First-principles data

DFT-PBE predicts that CaSSrTe (No. 160) (-1% strain applied along the [0001] axis) has an energy relative to the unstrained cell of 0.610 meV/atom and a uniaxial stress, positive in tension of -0.556 GPa.
DFT-PBEsol predicts that Ca3PCl3 (Pm-3m) has an energy of formation of -2.08 eV/atom.
DFT-PBEsol predicts that Cd3SeTe2 (No. 44) has a mean electron mass of 0.05 m_e.
DFT-PBE predicts that As2BIn3P2 (No. 8) has a density of 5.008 g/cm³, a mean distance to the nearest neighbour of 2.333 Å, a lattice constant a of 13.36 Å, a lattice constant b of 4.012 Å, a lattice constant c of 7.104 Å and a β of the conventional cell of 98.94 °.
DFT-PBE predicts that BiAlO3 (P63/mmc) (on the lattice of YAlO3) has a mean distance to the nearest neighbour of 1.911 Å and a mean distance from the Bi site to its 6 nearest neighbours of 2.294 Å.
DFT-PBE gives MoW (No. 65) (+2% biaxial strain parallel to (010)) a density of states within about 0.2 eV of the Fermi level of 0.558 states/eV per atom, a mean Fermi velocity of 7.508 10⁵ m/s and a mean in-plane stress, positive in tension of 8.462 GPa.
DFT-PBEsol predicts that BaFe2I2P2 (No. 71) (spins antiparallel between neighbouring (110) planes) has a density of 4.981 g/cm³ and a mean distance to the nearest neighbour of 2.394 Å.
PET-OMat-S (machine-learned potential) gives β-GaHO2 (No. 31) (+2% biaxial strain parallel to (001)) an energy relative to the unstrained cell of 5.809 meV/atom and a mean in-plane stress, positive in tension of 5.355 GPa.
GW (G₀W₀@PBE) gives CdS3Zn2 (No. 156) a calculated band gap of 2.52 eV.
DFT-PBEsol predicts that LaNbO6Sr2 (No. 25) (+1.5% biaxial strain parallel to (001)) has a lattice constant a of 4.053 Å, a lattice constant b of 7.949 Å, a lattice constant c of 5.358 Å, a density of 4.840 g/cm³, a mean distance to the nearest neighbour of 2.092 Å and a shortest distance from O to its first shell of neighbours of 1.826 Å.
SevenNet-l3i5 (machine-learned potential) predicts that CHf2O (No. 166) has an energy of formation of -1.79 eV/atom.
DFT (LDA) gives CdMg3S4 (No. 215) (-4.5% biaxial strain parallel to (111)) a hole mass (harmonic mean over directions) of 0.562 m_e.
DFT-r2SCAN gives Hf2O8SiW (No. 156) (8 GPa) a calculated band gap of 0.00 eV.
r²SCAN+D3(BJ) gives Al5P2As3 (Imm2) (on the lattice of Ga5P2As3) (remark: doubtful) a mean electron mass of 0.33 m_e.
DFT-PBEsol predicts that wurtzite CdS (P63mc) (+2.4% biaxial strain in the (0001) plane, other dimensions held) has a lowest optical phonon at the zone centre (negative if imaginary) of 46.01 cm⁻¹.
DFT-PBEsol gives GeSi5W3 (No. 42) (+1.5% biaxial strain parallel to (001)) a longest distance from Ge to its first shell of neighbours of 2.689 Å and a strain normal to the (001) plane of -0.533 %.